Task: estimate the DD-RSH-CAM with spin-orbit coupling result for AuHgKSnTe$_4$ [C2, #5].
Answer: theoretical DD-RSH-CAM direct–fundamental gap difference E$_g$,dir − E$_g$ 0.09 eV

Task: estimate the hybrid DFT (HSE06) result for GaAlO3 [R-3].
Answer: net magnetization 0.00 μB/atom

Q: What does DFT (r2SCAN) give for Y2CF [R-3m]?
A: The average volume per atom is 16.2 Å³/atom.

Q: What does Meep, on r2SCAN with the gap of HSE06 give for In$_2$O$_{12}$Ti$_5$ [C2/m, #12]?
A: The wire-grid polarizer extinction ratio at 248 nm is 30.8 dB and the transmittance of the wire-grid polariser at a wavelength of 248 nm is 41 %.